Computed values

Crystal & Space group & System & Functional & Magnetic moment per atom [Bohr magnetons per atom] \\
\hline
Ni$_{3}$P & - & film with its surfaces parallel to the (001) planes, ≈10 Å thick, Ni → Co substitution at the outermost Ni sites & DFT-PBEsol & 0.17 \\
ScCrAs$_{2}$ & R$\bar{3}$m, #166 & - & hybrid DFT (HSE06) & 0.73 \\
FeF2 & - & (001) film, about 10 Å thick, with H for the outermost F & DFT-PBEsol & 1.28 \\
Fe8Pt & I4/mmm & (100) surface, 12.8 Å film & DFT-PBEsol & 2.36 \\